DFT-r2SCAN gives the (010) surface of Cd3ZnO4 in Pmn21 (ending in Cd2O2 over CdZnO) an E_surf of 0.93 J m⁻².